DFT results

orthorhombic GaAuTe$_{2}$ (Ibam) | SCAN (remark: doubtful: it includes the strain energy of another functional's geometry) | E$_{f}$ -0.26 eV per atom
tetragonal Cu$_{2}$RuTa (I4/mmm), Mo$_{Ru}$, 1 in 9 | DFT (r2SCAN) | DOS within ~0.4 eV of E$_{F}$ 0.417 states/eV per atom
Ag$_{2}$LaLiP$_{2}$, (10$\bar{1}$0)-cut slab, about 15 Å thick (on the ordered crystal's own axes) | DFT-PBEsol | EA 4.53 eV
trigonal Al$_{2}$GaPSb$_{2}$ (P3m1), Ga$_{i}^{0}$, 54-atom cell, from the pure elements | r2SCAN+SOC (remark: doubtful: it includes the strain energy of another functional's geometry) | energy of formation 1.77 eV